Simulation summary

Calculations on Cs₃SmTb₂Te₆ [C2/m] with HSE06 (remark: 4f levels left out) yield a calculated least direct gap of 2.49 eV, a calculated band gap with spin-orbit coupling of 1.57 eV and a calculated least direct gap with spin-orbit coupling of 2.36 eV.